DFT results

1. K2Te3 (Pnma), +2.4% shear strain between [010] and [001]: PET-OMat-S (machine-learned potential) ΔE vs. the undeformed cell 0.406 meV/atom, shearing stress 0.132 GPa
2. PtSn2 (Fm-3m), lattice parameters set to PtAl2 values: PBEsol DOS within ~0.2 eV of E_F 0.285 states/eV per atom, average Fermi velocity 7.818 10⁵ m/s
3. YSc2Al3N6 (Cm): PBEsol VRH shear modulus G 45.14 GPa, Young's modulus E in the Hill approximation 123.5 GPa, Poisson's ratio from the Hill-averaged bulk and shear moduli 0.368, longitudinal wave speed c_L in a polycrystal 7.643 km/s, speed of sound (shear waves, polycrystal) 3.496 km/s
4. W2Hf2SeTe7 (P3m1): rev-vdW-DF2 volume per atom 26.8 Å^3/atom
5. TiSi2O6 (C222), -2.4% biaxial strain in the (100) plane: LDA a-axis length 5.251 angstrom, b 9.144 angstrom, c-axis lattice parameter 5.659 angstrom, ρ_calc 2.445 g/cm³, avg. NN distance r_NN 1.627 angstrom, smallest first-neighbour distance of oxygen 1.607 angstrom
6. LaBi3O8 (Cm), under biaxial strain of +4.5% in the (100) plane: vdW-DF2 calculated electronic band gap 0.72 eV
7. In2SbBi (P4mm), under biaxial strain of -2.4% in the (110) plane: PBE+D3(BJ) calculated electronic band gap 0.00 eV
8. CsSnClIBr (P4/mmm), ε_[100] = -2.4%, uniaxial: r2SCAN (remark: doubtful: the gap is so narrow that the bands may be inverted) hole effective mass (harmonic mean over directions) 0.038 m_e